DFT results

Q: What does HSE06 (relaxed in HSE06) give for V_O defect in amorphous In-Ga oxide, In/Ga = 2/1 (averaged over samples, Fermi level at E<sub>C</sub>, chemical potential from ½O<sub>2</sub>) (remark: a learned potential made the glass; not checked against measurements)?
A: The lowest formation energy plus long-range migration barrier (charge +2) is 2.73 eV.

Task: estimate the r²SCAN result for H interstitial in 2:1:1 (In:Ga:Zn) amorphous In-Ga-Zn oxide (171-atom cell, configuration 1, Fermi energy at the conduction band edge, ½H<sub>2</sub> reference) (remark: a learned potential made the glass; the activation energy is too high, to judge by measurements).
Answer: lowest formation energy plus long-range migration barrier (charge +1) -0.07 eV

Q: What does HSE06 (relaxed in HSE06) give for an O vacancy in amorphous In-Ga-Zn oxide (In:Ga:Zn = 1:1:2) (162-atom sample no. 3, Fermi level at the conduction band minimum, against ½O2) (remark: a learned potential made the glass; not checked against measurements)?
A: The lowest formation energy plus long-range migration barrier (charge +2) is 3.71 eV.

Q: What does HSE06 (relaxed in HSE06) give for interstitial H in amorphous In-Ga oxide (In:Ga = 3:1) (180-atom sample no. 1, Fermi level at the conduction band minimum, against ½H2) (remark: a learned potential made the glass; the activation energy is too high, to judge by measurements)?
A: The lowest formation energy plus long-range migration barrier (charge +1) is -0.05 eV.

Task: estimate the HSE06 result for H at an interstitial site in low-density amorphous InGaZnO<sub>4</sub>, ρ = 5.53 g cm⁻³ (averaged over samples, Fermi level at E<sub>C</sub>, chemical potential from ½H<sub>2</sub>) (remark: a learned potential made the glass; the activation energy is too high, to judge by measurements).
Answer: lowest formation energy plus long-range migration barrier (charge +1) 0.39 eV

Q: What does HSE06 (relaxed in HSE06) give for interstitial hydrogen in amorphous indium zinc oxide (In:Zn = 1:2) (156-atom cell, configuration 1, Fermi energy at the conduction band edge, ½H<sub>2</sub> reference) (remark: a learned potential made the glass; the activation energy is too high, to judge by measurements)?
A: The lowest formation energy plus long-range migration barrier (charge +1) is 0.13 eV.

Task: estimate the r²SCAN result for vacant O site in amorphous In–Ga–Zn oxide (In:Ga:Zn = 3:2:1) (174-atom cell, configuration 4, Fermi energy at the conduction band edge, ½O<sub>2</sub> reference) (remark: a learned potential made the glass; not checked against measurements; corrected for the glass's own relaxation; a lower path may be missing).
Answer: lowest formation energy plus long-range migration barrier (charge +2) 3.07 eV

Task: estimate the HSE06 result for vacant O site in amorphous In–Ga–Zn oxide (In:Ga:Zn = 1:4:1) (174-atom cell, configuration 5, Fermi energy at the conduction band edge, ½O<sub>2</sub> reference) (remark: a learned potential made the glass; not checked against measurements).
Answer: lowest formation energy plus long-range migration barrier (charge +2) 4.08 eV

Task: estimate the HSE06 result for an O vacancy in amorphous In-Ga-Zn oxide (In:Ga:Zn = 2:3:1) (174-atom sample no. 6, Fermi level at the conduction band minimum, against ½O2) (remark: a learned potential made the glass; not checked against measurements; a lower path may be missing).
Answer: lowest formation energy plus long-range migration barrier (charge +2) 3.89 eV

Q: What does DD-PBE0 give for interstitial hydrogen in amorphous gallium zinc oxide (Ga:Zn = 1:1) (162-atom cell, configuration 4, Fermi energy at the conduction band edge, ½H<sub>2</sub> reference) (remark: a learned potential made the glass; the activation energy is too high, to judge by measurements)?
A: The lowest formation energy plus long-range migration barrier (charge +1) is 1.47 eV.

Q: What does HISS give for vacant O site in amorphous In–Ga–Zn oxide (In:Ga:Zn = 4:1:1) (averaged over samples, Fermi level at E<sub>C</sub>, chemical potential from ½O<sub>2</sub>) (remark: a learned potential made the glass; not checked against measurements)?
A: The lowest formation energy plus long-range migration barrier (charge +2) is 3.96 eV.

Task: estimate the HSE06 (relaxed in HSE06) result for an O vacancy in amorphous In-Ga-Zn oxide (In:Ga:Zn = 1:3:6) (154-atom sample no. 7, Fermi level at the conduction band minimum, against ½O2) (remark: a learned potential made the glass; not checked against measurements).
Answer: lowest formation energy plus long-range migration barrier (charge +2) 4.68 eV

Task: estimate the HISS result for V_O defect in amorphous Ga-Zn oxide, Ga/Zn = 2/1 (168-atom cell, configuration 4, Fermi energy at the conduction band edge, ½O<sub>2</sub> reference) (remark: a learned potential made the glass; not checked against measurements).
Answer: lowest formation energy plus long-range migration barrier (charge +2) 6.18 eV

Task: estimate the r²SCAN result for interstitial hydrogen in amorphous indium zinc oxide (In:Zn = 1:3) (153-atom cell, configuration 6, Fermi energy at the conduction band edge, ½H<sub>2</sub> reference) (remark: a learned potential made the glass; the activation energy is too high, to judge by measurements).
Answer: lowest formation energy plus long-range migration barrier (charge +1) -0.18 eV

Task: estimate the HSE06 result for interstitial H in amorphous In-Zn oxide (In:Zn = 1:1) (162-atom sample no. 2, Fermi level at the conduction band minimum, against ½H2) (remark: a learned potential made the glass; the activation energy is too high, to judge by measurements).
Answer: lowest formation energy plus long-range migration barrier (charge +1) -0.14 eV

Task: estimate the r²SCAN result for H interstitial in 2:1:3 (In:Ga:Zn) amorphous In-Ga-Zn oxide (162-atom cell, configuration 1, Fermi energy at the conduction band edge, ½H<sub>2</sub> reference) (remark: a learned potential made the glass; the activation energy is too high, to judge by measurements).
Answer: lowest formation energy plus long-range migration barrier (charge +1) -0.05 eV

Task: estimate the HSE06 result for interstitial hydrogen in amorphous indium gallium oxide (In:Ga = 1:2) (180-atom cell, configuration 3, Fermi energy at the conduction band edge, ½H<sub>2</sub> reference) (remark: a learned potential made the glass; the activation energy is too high, to judge by measurements).
Answer: lowest formation energy plus long-range migration barrier (charge +1) 0.42 eV